At the HSE06 level, a (100)-oriented surface of tetragonal Al2BaTe4 [I422, tetragonal] (16.9 Å film) shows an ionization energy of 5.86 eV.